When MgTi3Fe4 [#166] is calculated with SevenNet-0 (machine-learned potential), the G_Hill is 33.87 GPa, the aggregate Young's modulus Y (VRH) is 94.47 GPa, the elastic stiffness constant C11 is 170.4 GPa, the elastic stiffness constant C12 is 108.5 GPa, the elastic stiffness constant C13 is 153.5 GPa and the elastic stiffness constant C33 is 281.2 GPa.
When B2 IrAl [Pm-3m] (+1.5% biaxial strain in the (111) plane) is calculated with LDA, the atomic volume is 13.4 Å^3/atom.